DFT results

According to r²SCAN+rVV10, Ag₂GaCrSe₄ (#5) has an enthalpy of formation of -0.40 eV atom⁻¹. At the r²SCAN+U level, Ni₁₉FeO₂₀ (#2) shows a J_s of 0.06 T. At the DFT-r2SCAN level, Ba₃MgAu₅ (#193) shows an enthalpy of formation of -0.68 eV atom⁻¹. At the DFT-r2SCAN level, Hf₅Ta₂N₁₀ (#12) shows an atomic volume of 14.6 A^3/atom.